Calculated properties

| Crystal | Space group | Case | Method | Remark | Result |
|---|---|---|---|---|---|
| Co1 Fe7 | Fm$\bar{3}$m, #225 | - | DFT (LDA) | doubtful | magnetization M 0.00 μB per atom |
| Ag1 Pt1 W1 | P4/nmm, #129 | under biaxial strain of +2.4% in the (001) plane | PET-OMat-S (machine-learned potential) | - | cell volume per atom 16.7 Å³/atom |
| As2 Ca1 Zn2 | P$\bar{3}$m1, #164 | under biaxial strain of -2% in the (0001) plane | PBE0 | - | computed bandgap 2.01 eV |
| Ru5 Si4 Ta1 | P4/mmm, #123 | under biaxial strain of -1.5% in the (110) plane | hybrid DFT (HSE06) | - | electronic DOS in a window of about ±0.2 eV centered on the Fermi energy 0.279 states/eV per atom; mean in-plane stress σ$_{∥}$ (positive = tensile) -5.863 GPa |
| Hg2InAlCl4 | Cm | - | DFT (r2SCAN) | doubtful | average electron effective mass 0.68 m_0 |
| CaHf2Ir2 | I4/mmm | - | DFT-PBEsol | - | intrinsic resistivity at 300 K 28.0 micro-ohm cm |
| Mo1 S5 Se3 W3 | P3m1, #156 | uniaxial [11$\bar{2}$0] strain of -0.8% | GFN1-xTB (tight binding) | doubtful: it relaxed to a cell whose proportions differ from the given one's by over 8% | computed minimum direct band gap 1.057 eV |
| Cd1 Se1 Te4 Zn4 | R3m, #160 | under biaxial strain of +2.4% in the (10$\bar{1}$0) plane | DFT (r2SCAN) | - | lowest zone-centre optic mode frequency (negative when imaginary) 27.23 cm-1 |
| Ni1 Si1 Ta1 | F$\bar{4}$3m, #216 | under biaxial strain of +2% in the (001) plane | MACE-MPA-0 (machine-learned potential) | without LO-TO splitting | highest Γ-point phonon frequency 311 cm-1 |
| Cu1 Ge1 Rh2 | Fm$\bar{3}$m, #225 | - | DFT (r2SCAN) | - | cell volume per atom 13.0 Å³/atom |
| Ca1 Eu3 Sn8 | P$\bar{3}$m1, #164 | - | PBEsol+SOC | - | electronic DOS in a window of about ±0.4 eV centered on the Fermi energy 1.111 states/eV per atom; largest local spin magnetic moment μ$_{spin}$ 6.566 μ_B; largest magnitude of the atomic orbital moment μ$_{L}$ 0.206 μ_B; enthalpy of mixing ΔH$_{mix}$ from the P$\bar{3}$m1 end members CaSn$_{2}$ and EuSn$_{2}$ 3.708 meV atom⁻¹ |
| Al2 Hf1 Ru1 | F$\bar{4}$3m, #216 | - | DFT-PBEsol | - | Hill shear modulus 32.52 GPa; E$_{VRH}$ 91.48 GPa; C$_{11}$ 165.2 GPa; C$_{12}$ 161.6 GPa; C$_{44}$ 99.87 GPa; ν (Hill average) 0.406 |
| HfNi6Ga | P4/mmm | - | DFT-PBEsol | - | lowest zone-centre optic mode frequency (negative when imaginary) 125.3 cm-1; phonon contribution to the basal-plane electrical resistivity at 300 K 18.93 micro-ohm cm; 300 K lattice-scattering resistivity along c 18.21 micro-ohm cm; λ$_{ep}$ 0.121; average distance an electron travels between collisions at 300 K 12.67 nm |
| Ge4 Pt4 S3 Te1 | R3, #146 | - | DFT (r2SCAN) | - | cell volume per atom 18.1 Å³/atom |
| Br3 Cl2 I1 Li6 | P1, #1 | - | DFT (r2SCAN) | - | total (electronic + ionic) dielectric constant 4.8 |
| TaNbN2 | P31m | - | vdW-DF-cx | - | formation energy from the elements -1.33 eV atom⁻¹ |